Computed values

orthorhombic strontium arsenide (Sr3As4) (#43)
functional: r2SCAN+rVV10
rms displacement along one axis at 0 K (Sr): 0.044 Å
rms displacement along one axis at 0 K (As): 0.045 Å